Calculated properties

Ca3ZnO4 [Cmmm, no. 65]; optB88-vdW; ΔHf -3.04 eV/atom
Lu2In [P63/mmc]; SevenNet-0 (machine-learned potential); ΔHf -0.33 eV/atom
MgHgZn2S4 [I-42m, no. 121]; r2SCAN+D3(BJ); ΔHf -1.00 eV/atom
TaRuCoAl [P4mm, no. 99]; PBEsol; ΔHf -0.49 eV/atom